Calculated properties

reaction Al(C2H5)2* → Al(C2H5)* + C2H5* on Al/Cu-terminated θ-CuAl2(101) by RPBE//rev-vdW-DF2 => forward barrier E_a,fwd, referenced to the adsorbed reactant 0.55 eV
Cl-adsorbed Au(100) (θ = 3.0 Cl/nm², initially adsorbate-free surface), 1.34 nm² slab cell by r²SCAN+rVV10 (remark: from a provisional projection) => mean ICOHP of the intact Au–Au back bonds before modification, for surface Au bonded to 1 Cl of the added atoms -0.71 eV, mean ICOHP of the intact Au–Au back bonds after modification, for surface Au bonded to 1 added Cl -0.63 eV
transition state for the gas-phase ligand-exchange reaction TiHCl3 + SiH4 → TiH2Cl2 + SiH3Cl, reaction path with spin multiplicity 1 by ωB97X-D3(BJ) => breaking Ti–Cl bond length 2.42 Å, Mayer bond order for the Ti-Cl bond being cleaved 0.58, breaking Si–H bond length 1.67 Å, Mayer bond order for the Si-H bond being cleaved 0.48, forming Ti–H bond length 1.78 Å, Mayer bond order of the incipient Ti···H bond 0.43
boron nitride (BN) (space group No. 216), iron dopant on a boron site, spin magnetic moments of 4 and 5 μB in charge states +1 and 0, respectively, metastable in charge state +1 by HSE06 (remark: a lower electronic state was found; such values missed their lab check) => relaxation energy in charge state +1, from the equilibrium geometry of charge state 0 0.39 eV, Huang–Rhys factor for lattice relaxation after the charge-state change 0 → +1, evaluated in charge state +1 3.8, effective mode energy in charge state +1, one-dimensional +1/0 configuration coordinate 82 meV, relaxation energy in charge state 0, from the equilibrium geometry of charge state +1 0.46 eV, Huang–Rhys factor for lattice relaxation after the charge-state change +1 → 0, evaluated in charge state 0 4.2, effective mode energy in charge state 0, one-dimensional +1/0 configuration coordinate 94 meV